Computed values

Within r2SCAN+rVV10//rev-vdW-DF2, the H elimination step Mo(N(CH₃)₂)4(ad) → Mo(CH₃NCH₂)(N(CH₃)₂)3(ad) + H(ad) on Si-modified Mo(110) (14.3 Si adatoms/nm²) (1.75 nm² cell) (remark: the same calculation in rev-vdW-DF2 missed its lab check on clean surfaces' barriers; includes a transfer of charge that depends on the cell, and is probably overstated) is found to have an energy barrier for the surface reaction from the adsorbed initial state of 0.74 eV.